Simulation summary

## Y2InGaN4 [Amm2]
GGA-PBEsol results
remark: doubtful
static dielectric constant: 13.5